Calculated properties

Crystal; Space group; System; Theory; Remark; Result
hexagonal Sn4Ti5 (11-22) surface; P6_3/mcm; -; DFT-r2SCAN; -; vacuum work function 4.24 eV
Si2Se; Cmcm; -; evGW0; -; calculated energy band gap 1.05 eV
Ta4MoC4; I4/m; (001) surface; DFT-r2SCAN; -; r2SCAN molecular adsorption energy of CO -2.12 eV
tetragonal InCo2Zr2 (201) surface; P4/mbm; -; DFT-r2SCAN; -; energy of fluorine adsorption with the regularized-restored SCAN (r²SCAN) functional -2.155 eV
rhombohedral BiSb3Te3; R-3m; neutral Te vacancy defect, Te-rich; r2SCAN+D4; -; defect formation enthalpy ΔHf 1.61 eV
cubic ordered Mg0.75Zn0.25O; Pm-3m; -; DFT-HSE06; -; calculated min. direct gap 5.29 eV
orthorhombic In3Rh4Nd2; Cmce; -; DFT-r2SCAN; -; "density 9.56 g/cm3; formation energy with respect to competing phases -7 meV atom⁻¹; Fermi-level density of states 0.47 per eV per atom"
rhombohedral ScAlB2O6; R-3; -; DFT-HSE06; -; formation energy per atom -3.00 eV atom⁻¹
monoclinic RuLa16O16Se3S8; Cm; -; DFT-r2SCAN; the magnetic order is undecided; "maximum magnetic moment on an individual atom 1.26 μ_B; magnetisation μ0M 0.03 T; min(E_non-FM) − EFM 0.0 meV per magnetic atom"
orthorhombic CdYCaNaF8; Pmmm; -; DFT-HSE06; -; calculated energy band gap 7.26 eV
hexagonal AlNiNd (21-30) surface; P-62m; no spin; DFT-r2SCAN; -; γ_surf 1.35 J m⁻²
Dy2CuGe4O12; P-1; -; DFT-r2SCAN; -; "density 5.78 g/cm3; formation energy with respect to competing phases 24 meV atom⁻¹"